The (100) surface of SrCuGa2Al [I-4m2] (10.5 Å film) was studied in WC (remark: doubtful: it includes the strain energy of another functional's geometry), where its γ_surf equals 1.07 J m-2.
the BaGaPd₂ (112̄0) surface [No. 194] (thickness t = 8.8 Å) was studied in DFT (LDA) (remark: doubtful: it includes the strain energy of another functional's geometry), where its γ_surf equals 1.11 J m-2.
Within BEEF-vdW, the Ag₂Al (100) surface [No. 15] (thickness t = 3.5 Å) (remark: doubtful: it includes the strain energy of another functional's geometry) is found to have a γ_surf of 0.95 J m-2.
the CoSn₄ (100) surface [No. 125] (thickness t = 6.2 Å) was studied in SevenNet-0 (machine-learned potential), where its γ_surf equals 0.22 J m-2.
Within r²SCAN+SOC, the (100) surface of Ta3V2C5 [C2/m] (8.9 Å film) (remark: doubtful: it includes the strain energy of another functional's geometry) is found to have a γ_surf of 3.31 J m-2.
the AsBr₆CdTl (112̄0) surface [No. 149] (thickness t = 6.9 Å) was studied in r²SCAN+SOC (remark: doubtful: it includes the strain energy of another functional's geometry), where its γ_surf equals 0.08 J m-2.
the Al₅GaLa₂ (010) surface [No. 38] (thickness t = 13.2 Å) was studied in HSEsol+SOC (remark: doubtful: it includes the strain energy of another functional's geometry), where its γ_surf equals 1.28 J m-2.
Within HSE03, the MgScZr₂ (110) surface [No. 99] (thickness t = 6.7 Å) (remark: doubtful: it includes the strain energy of another functional's geometry) is found to have a γ_surf of 1.36 J m-2.
Within PET-OMat-S (machine-learned potential), the CaCdPb (101̄0) surface [No. 189] (thickness t = 20.0 Å) is found to have a γ_surf of 0.61 J m-2.
the Mg₂N₃Ta (110) surface [No. 15] (thickness t = 14.9 Å) was studied in SevenNet-0 (machine-learned potential), where its γ_surf equals 1.27 J m-2.
the AlMoN₂ (112̄0) surface [No. 156] (thickness t = 6.0 Å) was studied in SevenNet-l3i5 (machine-learned potential), where its γ_surf equals 1.20 J m-2.
Within DFT-r2SCAN, the FeNi₃ (112̄0) surface [No. 166] (thickness t = 3.7 Å) is found to have a γ_surf of 2.37 J m-2.
The (100) surface of BaNi2SnSb [P4/nmm] (6.8 Å film) was studied in PET-OMat-S (machine-learned potential), where its γ_surf equals 0.64 J m-2.
The (11-20) surface of HgGaSbTe [R3m] (8.9 Å film) was studied in PET-OMAD-S (machine-learned potential), where its γ_surf equals 0.29 J m-2.
The (10-10) surface of Ti2Co3Ga [P-3m1] (7.1 Å film) was studied in DFT-r2SCAN (remark: doubtful), where its γ_surf equals 2.64 J m-2.
Within r²SCAN+SOC, the AlIrLiTa (110) surface [No. 216] (thickness t = 10.8 Å) (remark: doubtful: it includes the strain energy of another functional's geometry) is found to have a γ_surf of 2.46 J m-2.